First-principles data

Q: What does rev-vdW-DF2 give for Rh(CH2CHCH2)3 adsorbed on the Rh(211) surface precovered with 11.2 × 10^14 H atoms/cm² (lateral cell area: 1.78 nm²)?
A: The shortest adsorbate-surface Rh-Rh bond length is 2.61 Å, the shortest adsorbate-to-substrate C–Rh bond distance is 2.15 Å, the shortest adsorbate-to-substrate H–Rh bond distance is 2.00 Å, the d_max(Rh-C) within the adsorbate is 2.18 Å and the longest C-C bond length in the adsorbate is 1.48 Å.